{"formula": "Sr2Ru2O7", "sg": "Ima2", "xc": "r²SCAN", "largest local moment [μ_B]": 1.44, "saturation magnetisation μ_0M_s [T]": 0.00, "ferromagnetic stabilization energy relative to the lowest competing magnetic order [meV per magnetic atom]": -107}
{"formula": "TiTcO4", "sg": "P1", "xc": "r²SCAN+U", "largest local moment [μ_B]": 1.61, "saturation magnetisation μ_0M_s [T]": 0.00, "ferromagnetic stabilization energy relative to the lowest competing magnetic order [meV per magnetic atom]": -105}
{"formula": "LiZn2FeTe4", "sg": "I-42m", "xc": "r²SCAN+rVV10", "largest local moment [μ_B]": 3.58, "saturation magnetisation μ_0M_s [T]": 0.00, "ferromagnetic stabilization energy relative to the lowest competing magnetic order [meV per magnetic atom]": -90}
{"formula": "AuAl2TiS5", "sg": "Pmmm", "xc": "r²SCAN+rVV10", "largest local moment [μ_B]": 0.63, "saturation magnetisation μ_0M_s [T]": 0.00, "absolute value of the spin polarization at EF [%]": 0.00, "ferromagnetic stabilization energy relative to the lowest competing magnetic order [meV per magnetic atom]": -7}
{"formula": "FeBi", "sg": "P-1", "xc": "r²SCAN+rVV10", "largest local moment [μ_B]": 2.90, "absolute value of the spin polarization at EF [%]": 49}
{"formula": "TiVMoSe5", "sg": "Pmn2_1", "xc": "r²SCAN+rVV10", "largest local moment [μ_B]": 1.74, "saturation magnetisation μ_0M_s [T]": 0.00, "absolute value of the spin polarization at EF [%]": 0.00, "ferromagnetic stabilization energy relative to the lowest competing magnetic order [meV per magnetic atom]": -37}
{"formula": "BaNi2Cl6", "sg": "P-31m", "xc": "r²SCAN+U", "remark": "the magnetic order is undecided", "largest local moment [μ_B]": 1.69, "saturation magnetisation μ_0M_s [T]": 0.20, "ferromagnetic stabilization energy relative to the lowest competing magnetic order [meV per magnetic atom]": 0.0}
{"formula": "FeP3N6", "sg": "Pna2_1", "xc": "r²SCAN+rVV10", "largest local moment [μ_B]": 3.61, "saturation magnetisation μ_0M_s [T]": 0.00, "ferromagnetic stabilization energy relative to the lowest competing magnetic order [meV per magnetic atom]": -46}
{"formula": "Ca2YFeO5", "sg": "P6_3/mmc", "xc": "r²SCAN", "largest local moment [μ_B]": 3.69, "saturation magnetisation μ_0M_s [T]": 0.00, "ferromagnetic stabilization energy relative to the lowest competing magnetic order [meV per magnetic atom]": -202.5}
{"formula": "Bi2IrO5", "sg": "Pc", "xc": "r²SCAN+rVV10", "largest local moment [μ_B]": 0.43, "saturation magnetisation μ_0M_s [T]": 0.00, "ferromagnetic stabilization energy relative to the lowest competing magnetic order [meV per magnetic atom]": -2}
{"formula": "Ti4MnIn3", "sg": "P4/mmm", "xc": "r²SCAN", "largest local moment [μ_B]": 3.84, "saturation magnetisation μ_0M_s [T]": 0.07, "absolute value of the spin polarization at EF [%]": 24, "ferromagnetic stabilization energy relative to the lowest competing magnetic order [meV per magnetic atom]": 63}
{"formula": "Cu3Al2CrO6", "sg": "C2/m", "xc": "r²SCAN+U", "largest local moment [μ_B]": 2.41, "saturation magnetisation μ_0M_s [T]": 0.00, "ferromagnetic stabilization energy relative to the lowest competing magnetic order [meV per magnetic atom]": -28}
{"formula": "Nb3MnP4", "sg": "P-6m2", "xc": "r²SCAN+rVV10", "remark": "the magnetic order is undecided", "largest local moment [μ_B]": 3.34, "saturation magnetisation μ_0M_s [T]": 0.34, "absolute value of the spin polarization at EF [%]": 12, "ferromagnetic stabilization energy relative to the lowest competing magnetic order [meV per magnetic atom]": 0.0}
{"formula": "MnFeVF6", "sg": "C2", "xc": "r²SCAN+U", "largest local moment [μ_B]": 4.25, "saturation magnetisation μ_0M_s [T]": 0.63, "ferromagnetic stabilization energy relative to the lowest competing magnetic order [meV per magnetic atom]": -11}
{"formula": "TlMg2OsO6", "sg": "R3", "xc": "HSE06", "largest local moment [μ_B]": 1.43, "saturation magnetisation μ_0M_s [T]": 0.00, "ferromagnetic stabilization energy relative to the lowest competing magnetic order [meV per magnetic atom]": -41}
{"formula": "Sc4Co3NiIn2", "sg": "Amm2", "xc": "r²SCAN", "remark": "the magnetic order is undecided", "largest local moment [μ_B]": 1.45, "saturation magnetisation μ_0M_s [T]": 0.00, "absolute value of the spin polarization at EF [%]": 0.00, "ferromagnetic stabilization energy relative to the lowest competing magnetic order [meV per magnetic atom]": -3}
{"formula": "Sr4Mn2NCl9", "sg": "P-42_1m", "xc": "r²SCAN+U+rVV10", "largest local moment [μ_B]": 3.75, "saturation magnetisation μ_0M_s [T]": 0.00, "ferromagnetic stabilization energy relative to the lowest competing magnetic order [meV per magnetic atom]": -268}
{"formula": "LuCoTl2", "sg": "Pmma", "xc": "r²SCAN", "remark": "the magnetic order is undecided", "largest local moment [μ_B]": 1.93, "saturation magnetisation μ_0M_s [T]": 0.21, "absolute value of the spin polarization at EF [%]": 14, "ferromagnetic stabilization energy relative to the lowest competing magnetic order [meV per magnetic atom]": 0.0}
{"formula": "Sr2NiO4", "sg": "I4/mmm", "xc": "r²SCAN", "remark": "the magnetic order is undecided", "largest local moment [μ_B]": 0.52, "saturation magnetisation μ_0M_s [T]": 0.08, "absolute value of the spin polarization at EF [%]": 76, "ferromagnetic stabilization energy relative to the lowest competing magnetic order [meV per magnetic atom]": 1}
{"formula": "NaVWI6", "sg": "P4_2/m", "xc": "r²SCAN+U+rVV10", "largest local moment [μ_B]": 2.63, "saturation magnetisation μ_0M_s [T]": 0.00, "ferromagnetic stabilization energy relative to the lowest competing magnetic order [meV per magnetic atom]": -76}
{"formula": "CuGa3O6", "sg": "Pc", "xc": "r²SCAN", "largest local moment [μ_B]": 0.92, "saturation magnetisation μ_0M_s [T]": 0.00, "ferromagnetic stabilization energy relative to the lowest competing magnetic order [meV per magnetic atom]": -100}
{"formula": "Fe2Pd3Al6", "sg": "P-3m1", "xc": "r²SCAN", "largest local moment [μ_B]": 1.93, "saturation magnetisation μ_0M_s [T]": 0.00, "absolute value of the spin polarization at EF [%]": 0.00, "ferromagnetic stabilization energy relative to the lowest competing magnetic order [meV per magnetic atom]": -76}
{"formula": "NaRuO(PO4)", "sg": "C2/c", "xc": "r²SCAN", "largest local moment [μ_B]": 0.74, "saturation magnetisation μ_0M_s [T]": 0.00, "ferromagnetic stabilization energy relative to the lowest competing magnetic order [meV per magnetic atom]": -154.1}
{"formula": "NaSr6NiTi2O12", "sg": "R32", "xc": "r²SCAN", "remark": "the magnetic order is undecided", "largest local moment [μ_B]": 1.87, "saturation magnetisation μ_0M_s [T]": 0.12, "ferromagnetic stabilization energy relative to the lowest competing magnetic order [meV per magnetic atom]": -0.5}